Computed values

Cr₅SiB₂ (#140) by r2SCAN → field gradient Vzz (Si) 1.31 ×10²¹ V/m², field gradient's asymmetry (Si) 0.00, field gradient Vzz (B) 0.44 ×10²¹ V/m², field gradient's asymmetry (B) 0.31, quadrupole coupling size (B) 0.435 MHz, highest NQR line (B) 0.221 MHz
AlLiK₂H₆ (#166) by r2SCAN → field gradient Vzz (Li) 0.021 ×10²¹ V/m², field gradient's asymmetry (Li) 0.00, quadrupole coupling size (Li) 0.020 MHz, highest NQR line (Li) 0.010 MHz
Ca2CrNi3P4 (P-4m2) by r2SCAN → energy of formation -0.86 eV per atom
Y₆GeBi₂Te₃ (#12) by r2SCAN+rVV10 → reflectance (450 nm) 36 %, reflectance (550 nm) 35 %, reflectance (633 nm) 35 %, reflectance (650 nm) 34 %
CeNaP₄O₁₂ (#14) by r2SCAN+U → field gradient Vzz (Na) 0.64 ×10²¹ V/m², field gradient's asymmetry (Na) 0.50, quadrupole coupling size (Na) 1.61 MHz, highest NQR line (Na) 0.841 MHz
NiYbC₂ (#38) by r2SCAN → energy of formation -0.36 eV per atom
SnK₈P₄ (#227), 119Sn Mössbauer spectrum by r2SCAN+rVV10 → isomer shift against CaSnO3 or SnO2 (Sn) 1.67 mm/s, quadrupole splitting (Sn) 0.00 mm/s
WFe₃Sr₄O₁₂ (#123) by r2SCAN+U → mean electron mass 0.95 electron masses
C₁₉H₁₅N₃OS (#4) by r2SCAN+rVV10 → mean Bader basin volume (C) 10.5 Å³, mean Bader basin volume (H) 6.3 Å³, mean Bader basin volume (O) 17.2 Å³, mean Bader basin volume (N) 15.9 Å³, mean Bader basin volume (S) 26.5 Å³
NiSbAs (#10) by r2SCAN → states at Fermi level with spin-orbit coupling 0.38 per eV per atom
AuMgSc (#62) by r2SCAN → volume 19.7 Å³ per atom
CaY2ZrO6 (R3) by r2SCAN → energy of formation -3.69 eV per atom
Ba2CaMnV2F14 (C2/c) by r2SCAN+U shifted to the HSE06 gap → refractive index at 589 nm (at 18° from c) 1.54, refractive index at 589 nm (along b) 1.55, refractive index at 589 nm (at 20° from a) 1.56
Al₄SrBaO₈ (#44) by r2SCAN → electron density of states mass 0.43 m_e, effective density of conduction states at 300 K 7e+18 per cm³, distance to the next conduction band 1.86 eV, hole mass 5.7 m_e, hole density of states mass 11 m_e, effective density of valence states at 300 K 8.6e+20 per cm³
Fe₁₂Zr₂P₇ (#174) by r2SCAN → mean Bader basin volume (Zr) 12.7 Å³, mean Bader basin volume (Fe) 10.2 Å³, mean Bader basin volume (P) 14.1 Å³
Rb2Cr2US6 (C2/m) by r2SCAN+rVV10 → energy above hull 25 meV/atom, cohesive energy 4.47 eV/atom, density 4.31 g/cm³, formation energy with spin-orbit coupling -1.417 eV/atom